Calculated properties

Calculations on a regular Si atom (as a self-trapping site) near the interface of amorphous SiO2 on amorphous InGaZnO4 (model 2) (5.5 Å into the amorphous SiO2 from interface 1, at a site bonded to 4 O) with TASK (remark: one site in one model; shallow levels aren't counted) yield a stable charge across the gap of amorphous InGaZnO4 of 0.00 e.